The (10-12) facet of ThAuSi [P-6m2] was studied in DFT-r2SCAN, where its surface energy γ equals 1.59 J/m^2.
The (10-11) facet of C<sub>6</sub>N<sub>16</sub> (triazidoheptazine) [P6<sub>3</sub>/m] was studied in DFT-r2SCAN, where its surface energy γ equals 0.05 J/m^2.
Within DFT-r2SCAN, the (11-22) facet of Zr<sub>2</sub>Fe<sub>3</sub>Si [P6<sub>3</sub>/mmc] is found to have a surface energy γ of 2.32 J/m^2.
Within DFT-r2SCAN, the (100) surface of Zr4Zn2O [Fd-3m] is found to have a surface energy γ of 1.85 J/m^2.